compound; symmetry; method; density of electronic states g(E) within roughly 0.2 eV on either side of the Fermi level [states/eV per atom]; mean Fermi speed [10⁵ m/s]
PdTe; Cmcm; r2SCAN+SOC; 0.416; 5.495